Simulation summary

According to DFT (PBEsol), Pt1 Ru2 (space group Immm) has a density of states N(E) averaged over approximately E_F ± 0.2 eV of 0.782 states/eV per atom and a mean Fermi speed of 5.039 10⁵ m/s.
At the DFT (LDA) level, the (110) bcc Nb surface (film thickness 11.5 Å) shows a density of states N(E) averaged over approximately E_F ± 0.2 eV of 1.319 states/eV per atom.
At the DFT (r2SCAN) level, the (111) face-centered cubic Pd surface (film thickness 18.2 Å) shows a density of states N(E) averaged over approximately E_F ± 0.2 eV of 2.114 states/eV per atom.
At the optB88-vdW level, a sheet of Br4 Cr1 Cu1 (space group P2/m) (2 monolayers) shows a density of states N(E) averaged over approximately E_F ± 0.2 eV of 0.588 states/eV per atom, a spin polarisation in the vicinity of the Fermi level of 87.88 % and a maximum local spin moment of 3.076 μB.
According to DFT (r2SCAN), the (010) surface of W5Mo (space group Cmmm) (4.5 Å film) has a density of states N(E) averaged over approximately E_F ± 0.2 eV of 0.945 states/eV per atom.
At the DFT (LDA) level, a (110) film of Al1 Cu1 (roughly 10 Å in thickness, outermost Al sites occupied by Au) shows a density of states N(E) averaged over approximately E_F ± 0.2 eV of 0.318 states/eV per atom.
According to DFT (PBEsol), the (110) Ni1 Pt1 Si1 surface (space group F-43m) (film thickness 7.7 Å) has a density of states N(E) averaged over approximately E_F ± 0.2 eV of 0.528 states/eV per atom.
At the DFT (LDA) level, the (010) Ge2 Ta1 Ti1 surface (space group Amm2) (film thickness 8.9 Å) shows a density of states N(E) averaged over approximately E_F ± 0.2 eV of 0.788 states/eV per atom.
At the DFT (PBE) level, the (11-20) anti-NiAs-type NbN surface (film thickness 7.4 Å) shows a density of states N(E) averaged over approximately E_F ± 0.2 eV of 0.525 states/eV per atom.
According to DFT (PBE), the (010) Co1 P1 W1 surface (space group Pnma) (film thickness 3.8 Å) has a density of states N(E) averaged over approximately E_F ± 0.2 eV of 1.040 states/eV per atom.
According to LDA+U, a sheet of Cu1 O2 Sn1 (space group P4mm) (1 ML) (remark: doubtful) has a density of states N(E) averaged over approximately E_F ± 0.2 eV of 0.318 states/eV per atom.
According to DFT (PBE), Au1 Ge2 Sb1 Te5 (space group P3m1) has a density of states N(E) averaged over approximately E_F ± 0.2 eV of 0.655 states/eV per atom.
At the rev-vdW-DF2 level, S2 Sn3 (space group P21/m) (remark: doubtful: the k-mesh, or the interpolation on it, may be too coarse) shows a density of states N(E) averaged over approximately E_F ± 0.2 eV of 0.192 states/eV per atom.
At the DFT (PBE) level, the (10-10) In1 Sn1 surface (space group P63/mmc) (film thickness 8.0 Å) shows a density of states N(E) averaged over approximately E_F ± 0.2 eV of 0.663 states/eV per atom.
At the DFT (LDA) level, the (010) surface of Ta3Ti (space group Cmmm) (4.7 Å film) shows a density of states N(E) averaged over approximately E_F ± 0.2 eV of 1.788 states/eV per atom.
According to DFT (PBEsol), the (010) Au3 Pt1 surface (space group C2/m) (film thickness 7.1 Å) has a density of states N(E) averaged over approximately E_F ± 0.2 eV of 0.404 states/eV per atom.
At the DFT (PBE) level, the (100) B2 Co1 Mn1 surface (space group Pmn21) (film thickness 9.1 Å) shows a density of states N(E) averaged over approximately E_F ± 0.2 eV of 0.518 states/eV per atom, a spin polarisation in the vicinity of the Fermi level of -46.78 % and a maximum local spin moment of 2.648 μB.
According to DFT (LDA), the (110) B2 CoAl surface (film thickness 12.1 Å) has a density of states N(E) averaged over approximately E_F ± 0.2 eV of 0.558 states/eV per atom.
At the rVV10 level, the (110) surface of Co2Cu2Al (space group Imm2) (4.1 Å film) shows a density of states N(E) averaged over approximately E_F ± 0.2 eV of 0.774 states/eV per atom, a spin polarisation in the vicinity of the Fermi level of -45.75 % and a maximum local spin moment of 1.588 μB.
According to DFT (PBE), the (11-20) Hf1 N2 Ta1 surface (space group P-6m2) (film thickness 6.0 Å) has a density of states N(E) averaged over approximately E_F ± 0.2 eV of 0.412 states/eV per atom.
According to DFT (LDA), Fe2P-type Ni2P has a density of states N(E) averaged over approximately E_F ± 0.2 eV of 0.606 states/eV per atom.
According to DFT (PBEsol), the (11-20) Mo1 N2 Nb1 surface (space group P-6m2) (film thickness 5.8 Å) has a density of states N(E) averaged over approximately E_F ± 0.2 eV of 0.552 states/eV per atom.
At the RPBE level, the (110) beta-Sn surface (film thickness 4.1 Å) (remark: doubtful: the k-mesh, or the interpolation on it, may be too coarse) shows a density of states N(E) averaged over approximately E_F ± 0.2 eV of 0.665 states/eV per atom.
According to r²SCAN+rVV10, a sheet of ordered Hf0.5Ti0.5SeTe (space group P2/m) (1 ML) has a density of states N(E) averaged over approximately E_F ± 0.2 eV of 0.243 states/eV per atom.